DFT results

We ran PBE on ordered CuAlS0.5Se1.5 in #5 and found that its ρ_calc is 4.361 g/cm^3, its avg. NN distance rNN is 2.350 Å, its cell length a is 12.31 Å, its lattice parameter b is 5.580 Å, its c is 5.577 Å and its β (conventional cell) is 116.5 deg.
When Au9In2Sn in P-3m1 is calculated with r2SCAN, the ρ_calc is 15.75 g/cm^3, the avg. NN distance rNN is 2.945 Å, the cell length a is 5.974 Å, the c is 7.238 Å and the average Au-site bond length (12 nearest neighbors) is 2.976 Å.